Computed values

CuZnSe2 (R3m), +1% biaxial strain in the (0001) plane by r2SCAN -> lattice strain perpendicular to the (0001) planes -0.858 %
rock-salt AlSb (Fm-3m) by WC -> density of states within about 0.2 eV of the Fermi energy 0.571 states/eV per atom, average Fermi velocity 8.921 10⁵ m/s
wurtzite CdSe by PBE -> computed energy gap 0.55 eV; vs measured: band gap 1.74 eV (hexagonal)
PtLiSi (F-43m), +3% biaxial strain in the (001) plane by PBEsol -> computed energy gap 0.00 eV
ordered Cd0.75Zn0.25Se0.5Te0.5 (#156), -4.5% uniaxial strain along [0001], other dimensions held by Stillinger-Weber (force field) -> frequency of the lowest Γ-point optical mode (negative values denote imaginary frequencies) 43.32 1/cm
ZrMoN2 (#164) by MACE-MPA-0 (machine-learned potential) -> elastic stiffness coefficient c44 124.0 GPa
In2GaP2As (#119) by r2SCAN -> volume per atom 24.7 A^3/atom
Sr2HfFeO6 (#225), +1.6% biaxial strain in the (001) plane, other dimensions held by r2SCAN -> mean NN distance 2.106 Å, shortest Fe nearest-neighbour distance 1.882 Å, longest Fe–neighbour distance in the first coordination sphere 1.946 Å